FeCoAl [P3m1] was studied in DFT-r2SCAN, where its net spin moment equals 1.01 Bohr magnetons per atom.
Within DFT-PBEsol, trigonal Cr1 Cs1 H6 Mg1 Rb1 [P3m1, #156] (ferromagnetic (10-10) sheets with alternating magnetization) is found to have a net spin moment of 0.00 Bohr magnetons per atom.
trigonal intermetallic Fe2Al [P-3m1, #164] was studied in WC, where its net spin moment equals 1.43 Bohr magnetons per atom.
orthorhombic TiCrSb (titanium chromium antimonide) [Pnma, #62] was studied in DFT (LDA), where its net spin moment equals 0.00 Bohr magnetons per atom.
Mn2Fe3Al4 [P-3m1] was studied in mBEEF (remark: doubtful: the cells may be in different spin or electronic states, so their differences needn't come from the stated change), where its net spin moment equals 1.33 Bohr magnetons per atom.
Within r2SCAN+SOC, orthorhombic Cl1 Cr2 I1 Se2 [Pmm2, #25] (ε_biax = +3% in the (001) plane) is found to have a net spin moment of 1.00 Bohr magnetons per atom.
TiVO4 [Pmc21] (+1.5% biaxial strain in the (001) plane) was studied in HSE03, where its net spin moment equals 0.17 Bohr magnetons per atom.
Ca2NiO4 [I4/mmm] (spins ferromagnetic) was studied in DFT-HSE06 (remark: doubtful: the run may have ended in a false, metastable or unconverged electronic or spin state), where its net spin moment equals 0.00 Bohr magnetons per atom.
rhombohedral Mn2CuC (manganese copper carbide) [R-3m, #166] (in the Mn2ZnC lattice) was studied in mBEEF, where its net spin moment equals 1.40 Bohr magnetons per atom.
tetragonal C2 Cr2 Hf3 N3 [I4mm, #107] was studied in revTPSS, where its net spin moment equals 0.53 Bohr magnetons per atom.
V8Ru3Pd [P4/mmm] was studied in DFT-r2SCAN, where its net spin moment equals 0.18 Bohr magnetons per atom.
Within PBEsol+SOC, Hf2CoN2 [I4/mmm] (remark: doubtful) is found to have a net spin moment of 0.04 Bohr magnetons per atom.
Within vdW-DF, C14H14NiO16 [P-1] is found to have a net spin moment of 0.04 Bohr magnetons per atom.
Within LDA+SOC, monoclinic SnReS4 (tin rhenium sulfide) [C2/m, #12] is found to have a net spin moment of 0.05 Bohr magnetons per atom.
Within DFT-HSE06, Ru2RhCo4Ni [P4/mmm] is found to have a net spin moment of 1.62 Bohr magnetons per atom.
Within rSCAN, ZrVF6 [I4/mmm] is found to have a net spin moment of 0.00 Bohr magnetons per atom.
Within DFT-r2SCAN, wolframite-type NiMoO4 (under uniaxial strain of +1.6% in the [010] direction) is found to have a net spin moment of 0.33 Bohr magnetons per atom.
Within r2SCAN+SOC, FeO [I4/mmm] (remark: not the ground state) is found to have a net spin moment of 0.00 Bohr magnetons per atom.
tetragonal intermetallic Mn3Co4Pt [P-4m2, #115] (+3% shear, axes [100] and [001]) was studied in DFT-PBEsol (remark: doubtful: a reported test of magnetic order or of stability may not show what is said of it), where its net spin moment equals 0.25 Bohr magnetons per atom.
TiAg8 [I4/mmm] was studied in DFT-PBEsol, where its net spin moment equals 0.14 Bohr magnetons per atom.
Measurements on MnFe2Si (L2_1, Fm-3m) find a saturation moment per atom of 0.6 μB (5 K, bulk, prepared at 900 C). Within DFT-PBEsol, tetragonal MnFe2Si (manganese iron silicide) [P4/mmm, #123] (parallel (FM) spin order) is found to have a net spin moment of 0.75 Bohr magnetons per atom.
Within DFT-PBEsol, monoclinic SrCr2O5 (strontium chromium oxide) [P2_1/m, #11] is found to have a net spin moment of 0.00 Bohr magnetons per atom.
Measurements on FeCo2Ga (Fm-3m) find a saturation moment per atom of 1.29 μB. Within PBEsol+SOC, L21 FeCo2Ga is found to have a net spin moment of 1.25 Bohr magnetons per atom.
Within WC, monoclinic FeCoC (iron cobalt carbide) [P2/m, #10] (up-down-up-down spin configuration) is found to have a net spin moment of 0.00 Bohr magnetons per atom.